Crystal & Case & Theory & Remark & Result \\
\hline
OH/H2O-terminated AlN(0001) (3:1, one ligand on every top Al) after HCl adsorption at 2.0 nm⁻² & 1.00 nm² surface cell & r2SCAN+rVV10 & a rebuilt layer, which a real surface needn't reach; from a provisional projection; the polar slab has an unscreened field; the starting surface has a lower form & mean ICOHP per Cl-Al bond, added Cl with 1 Al neighbors -7.39 eV; mean Cl-Al bond order (ICOBI) for added Cl bonded to 1 Al 0.87 \\
hydroxylated α-Al2O3(1-102), with 4.1 terminal OH and 4.1 bridging OH per nm², after replacing 5.8 OH per nm² by Cl & 1.22 nm² surface cell & r2SCAN+rVV10 & a rebuilt layer, which a real surface needn't reach; from a provisional projection; the starting surface has a lower form & mean ICOHP per Cl-Al bond, added Cl with 2 Al neighbors -4.42 eV; mean Cl-Al bond order (ICOBI) for added Cl bonded to 2 Al 0.52 \\